Calculated properties

| formula | space group | method | heat of formation [eV atom⁻¹] |
|---|---|---|---|
| CsZnF3 | P63/mmc | DFT-r2SCAN | -2.8 |
| monoclinic MgZr₃N | C2/m | DFT-r2SCAN | -0.8 |
| monoclinic Rb₂Mo₃O₁₀ | C2/c | DFT-r2SCAN | -2.2 |
| La3Co2Ge7 | Cmmm | DFT-r2SCAN | -0.6 |
| YCoPdGe2 | I-4m2 | DFT-r2SCAN | -0.7 |
| monoclinic Zr₂TiNiPd₃As₄ | Pm | DFT-r2SCAN | -0.8 |
| rhombohedral Bi₃O₄F | R3̄m | DFT-r2SCAN | -1.5 |
| tetragonal MgV₃Ru₄ | P4/mmm | DFT-r2SCAN | -0.3 |